Computed values

| formula | system | method | remark | result |
|---|---|---|---|---|
| a-SiO2 slab with 4.1 surface OH per nm² | reaction O-H* + MoOF4 → O-MoOF3* + HF at a full inhibitor layer of acetic acid (bound by AcOH + OH* → C2H3O2* + H2O; 3.4 per nm²), 1.45 nm² cell, gas at 10 Pa | transition-state theory on rev-vdW-DF2//r2SCAN+rVV10 | not checked against measurements; one patch of a glass that a learned potential made; the slab has a lower form; with estimated vibrations | log10 of the rate constant of the reaction from the adsorbed state in s⁻¹ (400 °C) -0.5 |
| β-Si3N4(0001) with 6.0 OH and 6.0 NH per nm², carrying the product of O-H* + Ru(tmm)(CO)3 → O-Ru(CO)3(tmm·H)* | reaction Ru(CO)3(tmm·H)* + H2 → RuH(CO)3(tmm·H)* + H* (with that H on an atom that held the fragment), 1.50 nm² cell, gas at 10 Pa | transition-state theory on HSE06-D3(BJ)//r2SCAN+rVV10 | not checked against measurements; the slab has a lower form; with estimated vibrations | log10 of the rate constant of the reaction from the adsorbed state in s⁻¹ (250 °C) 6.7 |
| clean Ru(0001) | reaction RuCpEt(CO)2 → Ru(C5H5)Et(CO)* + CO* (RuCpEt(CO)2 = dicarbonyl(cyclopentadienyl)(ethyl)ruthenium) at a full inhibitor layer of aniline (bound by aniline → C6H6N* + ½ H2; 1.9 per nm²), less one molecule per cell,, 1.57 nm² cell, gas at 10 Pa | transition-state theory on optB88-vdW//r2SCAN+rVV10 | not checked against measurements; with estimated vibrations | log10 of the rate constant of the reaction from the adsorbed state in s⁻¹ (250 °C) 11.3 |
| bare W(110) | reaction Hf(MeCp)2Me(OMe) → Hf(MeCp)2(OMe)* + Me* (Hf(MeCp)2Me(OMe) = methoxo(methyl)bis(methylcyclopentadienyl)hafnium) at a full inhibitor layer of pyridine (bound by pyridine → C5H4N* + ½ H2; 4.7 per nm²), less one molecule per cell,, 1.48 nm² cell, gas at 10 Pa | transition-state theory on rev-vdW-DF2//r2SCAN+rVV10 | not checked against measurements; with estimated vibrations | log10 of the rate constant of the reaction from the adsorbed state in s⁻¹ (250 °C) -8.1 |